formula  space group  method  normalized first moment of the occupied Te 5s projected density of states about the VBM [eV]  Te 5p orbital occupancy per atom  normalized first moment of the occupied Te 5p projected density of states about the VBM [eV]
AgAcRaTe3  Cmcm  r²SCAN+rVV10  -10.10  4.8  -1.68